| Crystal | Space group | System | Method | Remark | Result |
|---|---|---|---|---|---|
| antiferrodistortive TiSrO3 | - | ruthenium at the titanium position, charge -1, spin 1/2, about C4h symmetry, nucleus: O with 1 Ti at 1.84 Å, 1 Ru at 2.03 Å and 4 Sr at 2.75 to 2.78 Å, 2.03 Å from the atom with the most spin, mean of 2 alike | r2SCAN on HSE06 geometries | some of the distortion may be the host's own | quadrupole coupling eQVzz/h of ¹⁷O -2.80 MHz; net spin on the atom (in its Voronoi cell) 0.000 electrons |
| monoclinic ZrO2 | P21/c | Ca on Zr's site next to F on O's site, charge 0, spin 1/2, on the O site with 3 Zr at a mean 2.09 Å, about C1 symmetry, nucleus: O with 2 Zr at 2.06 to 2.14 Å, 1 O at 2.13 Å and 1 Ca at 2.36 Å, with the most spin | r2SCAN on HSE06 geometries | this charge is never the stable one | quadrupole coupling eQVzz/h of ¹⁷O -9.66 MHz; net spin on the atom (in its Voronoi cell) 0.575 electrons |
| ZnGaInO4 | P2/m, No. 10 | complex formed by nitrogen at the oxygen position and nitrogen at the oxygen position, Ga and Zn ordered in rows, charge +1, spin 1/2, on the O site with 2 Ga and 2 Zn at a mean 1.99 Å and the O site with 2 Ga and 2 Zn at a mean 1.99 Å, about C2h symmetry, nucleus: O with 2 Ga at 1.88 to 2.16 Å and 2 Zn at 1.97 to 1.99 Å, 3.32 Å from the atom with the most spin, mean of 4 alike | DD-PBE0 on HSE06 geometries | the sign means little, as η is near 1 | quadrupole coupling eQVzz/h of ¹⁷O 2.56 MHz |
| HfSiO4 | I41/amd | Mn on Hf's site, charge -1, spin 2, about C2v symmetry, nucleus: O with 1 Si at 1.63 Å, 1 Mn at 2.10 Å and 1 Hf at 2.21 Å, 2.1 Å from the atom with the most spin, mean of 2 alike | HSE06 hybrid DFT | the sign means little, as η is near 1 | quadrupole coupling eQVzz/h of ¹⁷O 3.57 MHz; field-gradient asymmetry η 0.95 |